Within DFT (PBE), Hg2Pr (No. 191) (remark: not the ground state) is found to have a net magnetic moment of 0.9 μB per atom.